At the RPBE level, Ba2Pd10H (space group Cmm2) (remark: −1.27 eV and −0.64 eV on other faces) shows a RPBE adsorption energy of H relative to that of O of -0.62 eV.